First-principles data

Calculations on Be substituting for Mg in Mg2Cd3HgTe6 (P-4m2) (1 in 8) with r2SCAN+rVV10 yield a substitution energy E$_{sub}$ of 1.45 eV.
With HSE, we obtain for Co substituting for Cu in stannite Cu2ZnGeSe4 (I-42m) (1 in 8) (remark: doubtful: it includes the strain energy of another functional's geometry) a substitution energy E$_{sub}$ of 0.22 eV.
With PET-OMat-S (machine-learned potential), we obtain for a Co substitutional on Ag (site 2 of 2) in orthorhombic Ag$_3$PS$_4$ (#31) (1 in 12) a substitution energy E$_{sub}$ of 0.59 eV.
With r²SCAN, we obtain for a Te substitutional on S in cubic Sn$_2$Pd$_3$S$_2$ (#199) (1 in 8) a substitution energy E$_{sub}$ of 0.51 eV.
Calculations on a Cd substitutional on Cu in tetragonal AlCuSe$_2$ (#84) (1 in 8) with r²SCAN yield a substitution energy E$_{sub}$ of 0.55 eV.
With vdW-DF-cx, we obtain for S substituting for O in Sr2ZrAlO6 (I4/mmm) (1 in 18) (remark: doubtful: it includes the strain energy of another functional's geometry) a substitution energy E$_{sub}$ of 3.69 eV.
Calculations on Bi substituting for Zn (site 2 of 3) in Zn3Mo2O9 (P21/m) (1 in 6) with HSE yield a substitution energy E$_{sub}$ of 2.73 eV.
With GGA-PBEsol, we obtain for a Lu substitutional on Ti in cubic TiSrO$_3$ (#221) (1 in 8) a substitution energy E$_{sub}$ of 2.87 eV.
Calculations on a Si substitutional on P in orthorhombic Al$_5$GaPAs$_5$ (#25) (1 in 4) with HSE yield a substitution energy E$_{sub}$ of 2.56 eV.
With r²SCAN, we obtain for a P substitutional on Te in monoclinic PtK$_2$Te$_2$ (#12) (1 in 14) a substitution energy E$_{sub}$ of 1.22 eV.
Calculations on a Cr substitutional on Cd in hexagonal CdSe (1 in 18) with PET-OMat-S (machine-learned potential) yield a substitution energy E$_{sub}$ of 1.28 eV.
Calculations on a Tl substitutional on In in orthorhombic MnInScSe$_3$ (#63) (1 in 6) with HSE (remark: not the ground state; doubtful: it includes the strain energy of another functional's geometry) yield a substitution energy E$_{sub}$ of -0.53 eV.